[r2SCAN meta-GGA] AuNb6Ta in Pm-3, (221) surface plane: E_vac − EF = 3.75 eV
[r2SCAN meta-GGA] CrTa3Se6 in P6322: mass density = 8.78 g/cm^3, energy relative to competing phases = -1 meV per atom, atomisation energy per atom = 5.18 eV/atom, density of states at the Fermi energy = 0.29 per eV per atom
[r2SCAN meta-GGA] As4Ga2MgSn in I-4: enthalpy of formation = -0.41 eV/atom
[r2SCAN meta-GGA] Ni15PdAl4 in P4/mmm, (115) surface (remark: on (115), O next to Al and Ni, H to Ni): adsorption energy ΔE_ads of H2O dissociated into neighboring fragments, calculated with r2SCAN = -1.67 eV